Simulation summary

According to HSE06 on r2SCAN geometries, an O atom (bonded to 2 Ga and 1 Zn; 2.87 Å from the defect) at an O vacancy (charge 0; the missing O was bonded to 2 Ga and 2 Zn; nearest metals Zn at 1.5 Å, Ga at 1.5 Å, Zn at 2.3 Å, Ga at 2.3 Å and Ga at 3.5 Å) in amorphous In-Ga-Zn-O (In:Ga:Zn = 1:3:2) (remark: such values missed their lab check; a learned potential made the glass) has a quadrupole coupling C_Q of ¹⁷O of 4.76 MHz.
According to LAK on r2SCAN geometries, an O atom (bonded to 2 Ga and 1 Zn; 2.65 Å from the defect) at interstitial H (charge +1; as a hydroxyl; nearest metals Ga at 2.4 Å, In at 2.5 Å, Zn at 2.6 Å, Zn at 2.7 Å and In at 3.2 Å) in amorphous In-Ga-Zn-O (In:Ga:Zn = 2:1:3) (remark: such values missed their lab check; a learned potential made the glass; includes a lasting rearrangement of the glass) has a quadrupole coupling C_Q of ¹⁷O of 3.64 MHz.
At the HSE06 on r2SCAN geometries level, an O atom (bonded to 1 Ga and 3 Zn at 1.84 to 2.16 Å) in amorphous In-Ga-Zn-O (In:Ga:Zn = 1:4:1) (defect-free, quenched sample 8) (remark: such values missed their lab check; a learned potential made the glass; the sign means little, as η is near 1) shows a quadrupole coupling C_Q of ¹⁷O of -3.54 MHz.
According to HSE06 on r2SCAN geometries, an O atom (bonded to 4 In at 2.11 to 2.33 Å) in amorphous In2O3 (defect-free, quenched sample 7) (remark: such values missed their lab check; a learned potential made the glass) has a quadrupole coupling C_Q of ¹⁷O of 2.42 MHz.
According to r²SCAN, an O atom (bonded to 3 Ga at 1.85 to 1.90 Å) in a-GaZnO (Ga:Zn = 5:1) (defect-free, quenched sample 5) (remark: such values missed their lab check; a learned potential made the glass) has a quadrupole coupling C_Q of ¹⁷O of 4.48 MHz and a field-gradient asymmetry η of 0.12.
At the LAK on r2SCAN geometries level, an O atom (bonded to 4 In; 3.90 Å from the defect) at interstitial H (charge +1; as a hydroxyl; nearest metals In at 2.5 Å, In at 2.6 Å, Ga at 2.6 Å, In at 3.0 Å and In at 3.3 Å) in amorphous In-Ga oxide (In:Ga = 2:1) (remark: such values missed their lab check; a learned potential made the glass) shows a quadrupole coupling C_Q of ¹⁷O of 1.84 MHz.
According to HSE06 on r2SCAN geometries, an O atom (bonded to 4 In at 2.01 to 2.55 Å) in amorphous In-Ga-Zn-O (In:Ga:Zn = 4:1:1) (defect-free, quenched sample 7) (remark: such values missed their lab check; a learned potential made the glass) has a quadrupole coupling C_Q of ¹⁷O of 3.91 MHz.
At the LAK on r2SCAN geometries level, an O atom (bonded to 1 Ga and 2 Zn; to 1 In, 1 Ga and 1 Zn without the defect; 1.70 Å from the defect) at an O vacancy (charge +2; the missing O was bonded to 1 Ga and 3 Zn; nearest metals Zn at 2.0 Å, Zn at 2.1 Å, Zn at 2.1 Å, Ga at 2.5 Å and Zn at 3.2 Å) in amorphous In-Ga-Zn oxide (In:Ga:Zn = 1:3:6) (remark: such values missed their lab check; a learned potential made the glass) shows a quadrupole coupling C_Q of ¹⁷O of -5.06 MHz.
According to LAK on r2SCAN geometries, an O atom (bonded to 1 Ga and 2 Zn; 2.72 Å from the defect) at an O vacancy (charge 0; the missing O was bonded to 2 Ga and 1 Zn; nearest metals Ga at 1.6 Å, Ga at 1.8 Å, Zn at 2.5 Å, Zn at 3.0 Å and Zn at 3.4 Å) in a-GaZnO (Ga:Zn = 1:5) (remark: such values missed their lab check; a learned potential made the glass) has a quadrupole coupling C_Q of ¹⁷O of 4.87 MHz.
According to r²SCAN, an O atom (bonded to 2 In and 1 Zn at 1.92 to 2.08 Å) in amorphous In-Ga-Zn-O (In:Ga:Zn = 3:2:1) (defect-free, quenched sample 7) (remark: such values missed their lab check; a learned potential made the glass) has a quadrupole coupling C_Q of ¹⁷O of 6.73 MHz and a field-gradient asymmetry η of 0.31.
According to r²SCAN, an O atom (bonded to 1 In, 1 Ga and 1 Zn; 2.73 Å from the defect) at an O vacancy holding one H (charge -1; as H on metal; the missing O was bonded to 1 In, 2 Ga and 1 Zn; nearest metals Ga at 1.5 Å, Zn at 1.7 Å, In at 2.4 Å, Ga at 2.5 Å and Ga at 2.9 Å) in a-InGaZnO4 (remark: such values missed their lab check; a learned potential made the glass; it may ionize in a larger cell; metals trap two of the electrons, and in HSE06 such forms are almost never as stable as charge +1) has a quadrupole coupling C_Q of ¹⁷O of 5.27 MHz and a field-gradient asymmetry η of 0.44.
According to HSE06 on r2SCAN geometries, an O atom (bonded to 3 In; 3.07 Å from the defect) at an O vacancy holding one H (charge -1; as H on metal; the missing O was bonded to 4 In; nearest metals In at 2.0 Å, In at 2.2 Å, In at 2.3 Å, In at 2.4 Å and Zn at 3.3 Å) in a-InZnO (In:Zn = 5:1) (remark: such values missed their lab check; a learned potential made the glass; it may ionize in a larger cell; metals trap two of the electrons, and in HSE06 such forms are almost never as stable as charge +1) has a quadrupole coupling C_Q of ¹⁷O of 4.95 MHz.
According to r²SCAN, an O atom (bonded to 2 Ga and 1 Zn; 3.23 Å from the defect) at interstitial H (charge +1; as a hydroxyl; nearest metals Zn at 2.4 Å, Ga at 2.5 Å, Ga at 2.8 Å, Ga at 2.8 Å and Ga at 2.9 Å) in a-GaZnO (Ga:Zn = 2:1) (remark: such values missed their lab check; a learned potential made the glass; includes a lasting rearrangement of the glass) has a quadrupole coupling C_Q of ¹⁷O of 5.00 MHz and a field-gradient asymmetry η of 0.61.
According to r²SCAN, an O atom (bonded to 1 In and 2 Ga; 2.91 Å from the defect) at an O vacancy holding one H (charge +1; as H on metal; the missing O was bonded to 1 In and 2 Ga; nearest metals Ga at 1.8 Å, Ga at 1.9 Å, In at 2.1 Å, Ga at 3.0 Å and Ga at 3.3 Å) in a-InGaO (In:Ga = 1:2) (remark: such values missed their lab check; a learned potential made the glass) has a quadrupole coupling C_Q of ¹⁷O of 6.14 MHz and a field-gradient asymmetry η of 0.30.
At the HSE06 on r2SCAN geometries level, an O atom (bonded to 1 In, 1 Ga and 2 Zn at 1.98 to 2.16 Å) in amorphous In-Ga-Zn oxide (In:Ga:Zn = 5:1:3) (defect-free, quenched sample 5) (remark: such values missed their lab check; a learned potential made the glass) shows a quadrupole coupling C_Q of ¹⁷O of 2.34 MHz.
At the LAK on r2SCAN geometries level, an O atom (bonded to 3 Ga; 3.85 Å from the defect) at an O vacancy holding two H (charge 0; as two H on metals; the missing O was bonded to 3 Ga; nearest metals Ga at 1.8 Å, Ga at 1.9 Å, Ga at 2.0 Å, Ga at 2.8 Å and Ga at 3.2 Å) in a-Ga2O3 (remark: such values missed their lab check; a learned potential made the glass) shows a quadrupole coupling C_Q of ¹⁷O of 4.36 MHz.